{"compound": "amorphous In-Ga-Zn oxide (In:Ga:Zn = 1:1:2)", "system": "O atom (neighbours Ga at 1.83 Å (which has 4 O), Zn at 1.91 Å (4 O), Zn at 1.94 Å (4 O), Zn at 2.50 Å (5 O)), defect-free, quenched sample 1, rearranged to a lower form, 1 eV broadening, energy scale calibrated to ZnO's measured peak", "method": "LAK with a full core hole on r2SCAN geometries", "remark": "not checked against measurements; a learned potential made the glass", "O K-edge XAS peak cross-section (1st of 3 peaks) [Mb]": 1.03, "O K-edge XAS intensity at the top of peak 2 of 3 (as a cross section) [Mb]": 1.02, "oxygen K-edge X-ray absorption cross section at peak 3 of 3 [Mb]": 0.38}